{"compound": "monoclinic Cd6SSe2Te3", "space_group": "Pm", "method": "HISS", "theoretical min. direct gap [eV]": 1.637, "directionally averaged hole effective mass (harmonic mean) [mₑ]": 0.289}
{"compound": "orthorhombic Mg2InPN4", "space_group": "Pmn21", "method": "PBEsol+D3(BJ)", "theoretical min. direct gap [eV]": 1.843}
{"compound": "trigonal AlPSiS", "space_group": "P3m1", "method": "rev-vdW-DF2", "theoretical min. direct gap [eV]": 1.978}
{"compound": "tetragonal hafnium oxysulfide", "space_group": "P4/nmm", "method": "ωB97X", "theoretical min. direct gap [eV]": 6.727}
{"compound": "orthorhombic CsTlGeCl5Br", "space_group": "Imm2", "method": "DFT-PBEsol", "theoretical min. direct gap [eV]": 1.566}
{"compound": "monoclinic CsRb2InBr4", "space_group": "P2/m", "system": "uniaxial [010] strain of +1.2%", "method": "DFT-PBEsol", "theoretical min. direct gap [eV]": 3.128}
{"compound": "triclinic MgHgSn2As3P", "space_group": "P1", "system": "under biaxial strain of +0.75% in the (001) plane", "method": "PBEsol0+SOC", "theoretical min. direct gap [eV]": 1.229, "E(ε) − E(0) [meV atom⁻¹]": 0.749, "mean in-plane normal stress in the tension-positive convention [GPa]": 0.594}
{"compound": "trigonal InAl2N3", "space_group": "P-3m1", "system": "at a pressure of 3 GPa", "method": "DFT-HSE06", "theoretical min. direct gap [eV]": 4.345}